Calculated properties

Calculations on monoclinic MgGe$_{4}$Se$_{5}$ [C2/m] with SevenNet-l3i5 (machine-learned potential) yield a polycrystalline shear modulus in the Voigt-Reuss-Hill approximation of 31.52 GPa, an E$_{VRH}$ of 79.36 GPa, a VRH Poisson's ratio of 0.259, a polycrystalline P-wave velocity of 4.326 km/s, an aggregate shear-wave velocity V$_{S}$ of 2.467 km/s and a Debye temperature derived from elastic moduli of 288.0 K.
Calculations on TaNbMo [I4/mmm] with SevenNet-0 (machine-learned potential) yield a polycrystalline shear modulus in the Voigt-Reuss-Hill approximation of 23.19 GPa, an E$_{VRH}$ of 67.14 GPa, a highest Γ-point phonon frequency of the simulation cell of 165.3 cm^-1, a ΔH$_{mix}$ relative to TaMo$_{2}$ (P4/mmm) and TaNb$_{2}$ (P4/mmm) of -50.30 meV/atom, a VRH Poisson's ratio of 0.448 and a polycrystalline P-wave velocity of 4.578 km/s.
Calculations on hexagonal ScZrNi$_{4}$Al$_{2}$ [P$\bar{6}$m2] with PET-OMat-S (machine-learned potential) yield a polycrystalline shear modulus in the Voigt-Reuss-Hill approximation of 56.65 GPa, an E$_{VRH}$ of 148.7 GPa, a C11 of 220.1 GPa, a C12 of 103.4 GPa, a C13 of 85.73 GPa and a C33 of 203.9 GPa.
Calculations on CrPt5 [P4/mmm] with MACE-MPA-0 (machine-learned potential) yield a polycrystalline shear modulus in the Voigt-Reuss-Hill approximation of 70.18 GPa, an E$_{VRH}$ of 191.3 GPa, a C11 of 352.0 GPa, a C12 of 142.4 GPa, a C13 of 197.4 GPa and a C33 of 318.1 GPa.
Calculations on monoclinic SrCaS$_{4}$ [P2/c] with SevenNet-0 (machine-learned potential) yield a polycrystalline shear modulus in the Voigt-Reuss-Hill approximation of 8.90 GPa, an E$_{VRH}$ of 24.69 GPa, a VRH Poisson's ratio of 0.387, a polycrystalline P-wave velocity of 4.156 km/s, an aggregate shear-wave velocity V$_{S}$ of 1.785 km/s and a Debye temperature derived from elastic moduli of 204.4 K.
With SevenNet-l3i5+D3(BJ) (machine-learned potential), we obtain for orthorhombic Zn$_{2}$HfO$_{4}$ [Imma] a polycrystalline shear modulus in the Voigt-Reuss-Hill approximation of 51.99 GPa, an E$_{VRH}$ of 139.7 GPa, a VRH Poisson's ratio of 0.344, a polycrystalline P-wave velocity of 5.413 km/s, an aggregate shear-wave velocity V$_{S}$ of 2.641 km/s and a Debye temperature derived from elastic moduli of 387.1 K.
With PBEsol, we obtain for rhombohedral NaFe$_{2}$IO$_{6}$ [R3] a polycrystalline shear modulus in the Voigt-Reuss-Hill approximation of 25.09 GPa, an E$_{VRH}$ of 67.56 GPa, a C11 of 159.3 GPa, a C12 of 88.67 GPa and a C13 of 28.30 GPa.
Calculations on monoclinic In$_{2}$Ga$_{2}$SSe$_{3}$ [Pm] with rVV10 yield a polycrystalline shear modulus in the Voigt-Reuss-Hill approximation of 15.73 GPa, an E$_{VRH}$ of 40.00 GPa and a VRH Poisson's ratio of 0.271.